DFT results

near-interfacial V_O in an amorphous HfO2/InGa3Zn2O8 bilayer, both layers amorphous, 6.3 Å into the amorphous InGa3Zn2O8 from interface 1, total charge +2, reaction: H in the O vacancy + H on a nearby anion → the vacancy + H2 by HISS (remark: one path at one site in one model; the H2 is bound to the site; a doubtful saddle; the end is hardly a minimum; an unconfirmed saddle; not checked against measurements) → barrier height for the reverse reaction 0.01 eV
otherwise clean Si(001)-2×1 at ε∥ = +3.0%, reaction BH2* → BH* + H* (decomposition of an adsorbed fragment; the group's H moves to a surface Si atom that is three or more bonds from its site, and its B atom bonds to a surface Si atom that is two bonds from its site) at the two atoms of one dimer (Si-BH2 and Si-H), slab model with a 2.51 nm² lateral cell by RPBE//r²SCAN+rVV10 (remark: r2SCAN+rVV10 missed its lab check on barriers; a bare dimer is flat rather than buckled in some state; a spin crossing wasn't calculated; its electronic state is in doubt; on this stretched face a flat dimer may be lower; the surface rearranged as it relaxed) → activation energy for the back reaction 2.42 eV